DFT results

Compound, Space group, System, Functional, Remark, Result
tetragonal Mg₃Zn₂In, P4/mmm, "(110) facet, t_film = 4.6 Å", HISS, doubtful, density of states within about 0.2 eV of the Fermi level 0.450 states/eV per atom
ThCr2Si2-type LaCo2Si2, I4/mmm, "Pt substituting for Co, 1 in 10", r2SCAN meta-GGA, -, lattice constant a 3.966 Å; lattice constant c 10.31 Å; mean distance from the doped site to its 4 nearest neighbours 2.401 Å; change in volume per atom 1.347 %
tetragonal SrLaSi₄, I4̄m2, "neutral Sr vacancy defect, supercell size: 30 atoms, reference: pure elements", vdW-DF3-opt2, doubtful: it includes the strain energy of another functional's geometry, formation energy 3.2 eV
tetragonal MnCo₅, P4/mmm, "(110) facet, t_film = 3.4 Å", r2SCAN meta-GGA, -, magnetic moment 2.3 μB per atom
orthorhombic ordered SrS₀.₂₅Te₀.₁₂₅Se₀.₆₂₅, Immm, -, HSEsol, doubtful: it includes the strain energy of another functional's geometry, energy of mixing from Sr4SSe3 and Sr4STe3 in the Cmmm structure 5.473 meV/atom
hexagonal UHg₂, P6/mmm, "(112̄0) facet, t_film = 10.1 Å", DFT (PBEsol), -, surface energy 1.1 J/m²
tetragonal ordered Mg₀.₂₅Cd₀.₅Hg₀.₂₅Se, I4̄2m, "substitutional Ga impurity at the Mg site, 20% Ga substitution", HSE06 hybrid DFT, -, calculated widest gap near the Fermi level 1.337 eV; calculated gap between filled and empty levels 0.000 eV
monoclinic Pd₈Au₂Te, C2/m, "(100) facet, t_film = 13.7 Å", HSE06 hybrid DFT, -, density of states within about 0.2 eV of the Fermi level 0.480 states/eV per atom
orthorhombic CuPtSb, Cmce, "(001) facet, t_film = 6.4 Å", HISS, doubtful: it includes the strain energy of another functional's geometry, surface energy 1.2 J/m²
Fr2NaInF6, Fm-3m, -, PET-MAD-S 1.6 (machine-learned potential), without LO-TO splitting, highest zone-center phonon 415 cm⁻¹
tetragonal ordered Cd₀.₂Zn₀.₈S₀.₈Se₀.₂, I4̄m2, "(100) facet, t_film = 7.8 Å", HISS, -, calculated smallest direct gap 3.498 eV
MoIr2, Pnma, -, r2SCAN meta-GGA, -, formation energy -0.4 eV per atom
tetragonal FePt₂Ni, I4̄m2, "(100) facet, t_film = 3.7 Å", PBEsol+SOC, doubtful: it includes the strain energy of another functional's geometry, surface energy 2.3 J/m²
trigonal BaInSnH, P3m1, -, r2SCAN meta-GGA, -, formation energy -0.6 eV per atom
Y7PbN8, Fmmm, close pair, DFT-LDA, doubtful: it includes the strain energy of another functional's geometry, interaction energy of the pair (negative for attraction) -0.094 eV
Ni3Sn-type Ti₃In, -, "substitutional Zn impurity at the In site, site fraction 1/6", PET-OMat-S (machine-learned potential), -, substitution energy 0.2 eV
orthorhombic V₂MoGe₆, C222, "(001) facet, t_film = 6.6 Å", MACE-MPA-0 (machine-learned potential), -, surface energy 1.1 J/m²
RhZn7, Fm-3m, "neutral C interstitial, 32-atom cell, Zn-rich", r2SCAN+SOC, doubtful, formation energy 2.9 eV
trigonal Ti₃TaAl₂C₂, P3m1, -, SOGGA, -, density of states within about 0.4 eV of the Fermi level 0.380 states/eV per atom
Co2Pt2NiAl, P4mm, "(110) surface, 5.7 Å film", r2SCAN meta-GGA, -, work function 5.0 eV
tetragonal ZrNi₂Si₂, I4/mmm, "substitutional Hf impurity at the Zr site, site fraction 1/5", SG4, -, substitution energy 0.3 eV
orthorhombic Ti₃V₂Mo, Cmmm, -, DFT-LDA, not the ground state; doubtful: it includes the strain energy of another functional's geometry, energy of mixing from V5Mo and Ti5Mo in the Cmmm structure 77.64 meV/atom
hexagonal LiBa₂CuP₂, P6̄m2, -, SevenNet-l3i5 (machine-learned potential), -, formation energy -0.8 eV per atom
orthorhombic Ba₂CuO₃, Immm, "substitutional Hf impurity at the Cu site, site fraction 1/5", rev-vdW-DF2, -, density of states within about 0.4 eV of the Fermi level 0.105 states/eV per atom
tetragonal Mg₂ScZrAu₂Ag₂, P4̄m2, "substitutional Ta impurity at the Zr site, site fraction 1/4", AM05, -, density of states within about 0.4 eV of the Fermi level 0.528 states/eV per atom
RaCd2P2, I4/mmm, "neutral Cd vacancy, 25-atom cell, from the pure elements", DFT (PBEsol), -, formation energy 1.4 eV
tetragonal Sr₂SnO₄ (distrontium stannate), P4₂/ncm, "substitutional P impurity at the O site (site 1 of 3), site fraction 1/16", MACE-MPA-0 (machine-learned potential), -, substitution energy 6.7 eV
β-Si3N4, P63/m, "Cd substituting for Si, 1 in 18", WC, "doubtful: the moment doesn't fit the electron count, so bands are partly filled on this k-mesh", net spin moment of the cell 1.664 μB; largest spin moment on one atom 0.202 μB
hexagonal La₂PtAs₂, P6₃/mmc, "substitutional Sn impurity at the As site (6-fold site), site fraction 1/12", HSE06 hybrid DFT, -, density of states within about 0.4 eV of the Fermi level 0.227 states/eV per atom
orthorhombic Mg₈Ag₂In, Imm2, "(010) facet, t_film = 21.3 Å", HISS, doubtful, work function 3.8 eV
orthorhombic InPd₄Sb₃, Imm2, -, DFT (PBEsol), -, density of states within about 0.2 eV of the Fermi level 0.472 states/eV per atom; shear modulus (Hill average) 31.06 GPa; Young's modulus (Hill average) 85.91 GPa; Poisson's ratio (Hill average) 0.383; longitudinal speed of sound in a polycrystal 4.163 km/s; transverse speed of sound in a polycrystal 1.814 km/s
rhombohedral Ta₂W₂Mo, R3̄m, "substitutional vanadium impurity at the W site, site fraction 1/14", DFT (PBEsol), -, substitution energy 0.2 eV